First-principles data

PBE run on monoclinic Au₂Ni₃Sn₂ (Cm), -2.4% axial strain along [010] at fixed cross-section finished: calculated electronic band gap = 0.0 eV
PBE+D3(BJ) run on trigonal HfSSe (P3m1), under uniaxial strain of +3% in the [0001] direction finished: calculated electronic band gap = 0.5 eV
GW (G0W0@PBE) run on trigonal GeC₅ (P3m1), (0001)-plane biaxial strain: -1.2% finished: calculated electronic band gap = 1.4 eV
HSE06 run on ReSTe (P-6m2) finished: calculated electronic band gap = 0.0 eV
PBEsol run on tetragonal HfZrN₂F₂ (P4̄m2) finished: calculated electronic band gap = 3.4 eV
PBEsol run on Ti2N2O (Cmc21), +0.5% uniaxial strain along [100] finished: calculated electronic band gap = 2.1 eV
PBE+D3 run on tetragonal Li₂ZnCdP₂ (P4̄m2), under uniaxial strain of +2% in the [100] direction finished: calculated electronic band gap = 0.8 eV
LDA run on tetragonal ZrOS (P4̄m2) finished: calculated electronic band gap = 1.4 eV